{"compound": "gallium aluminum arsenide Ga5Al3As8", "space_group": "Amm2, orthorhombic", "method": "r2SCAN meta-GGA", "electron effective mass m* [m0]": 0.09}
{"compound": "IrPTe", "space_group": "P2_1/c, monoclinic", "method": "GGA-PBEsol", "remark": "doubtful: two programs disagree under PBEsol", "electron effective mass m* [m0]": 0.78}
{"compound": "sodium platinum oxide Na2Pt3O4", "space_group": "Immm, orthorhombic", "method": "GGA-PBEsol", "remark": "doubtful", "electron effective mass m* [m0]": 0.93}
{"compound": "ZnAlNO", "space_group": "Pmc2_1, orthorhombic", "method": "r2SCAN meta-GGA", "electron effective mass m* [m0]": 0.27}
{"compound": "Cs2NiF5", "space_group": "P4/mmm", "method": "GGA-PBEsol", "remark": "doubtful", "electron effective mass m* [m0]": 6.39}
{"compound": "strontium lanthanum titanium oxide SrLa2TiO6", "space_group": "R-3, rhombohedral", "system": "constrained to the SrLa2SnO6 lattice", "method": "r2SCAN meta-GGA", "electron effective mass m* [m0]": 2.07}
{"compound": "elpasolite Cs2KAlF6", "method": "r2SCAN meta-GGA", "electron effective mass m* [m0]": 0.45}
{"compound": "W3MoO12", "space_group": "I4mm", "system": "-1% biaxial strain in the (110) plane", "method": "r2SCAN meta-GGA", "remark": "doubtful", "electron effective mass m* [m0]": 0.27}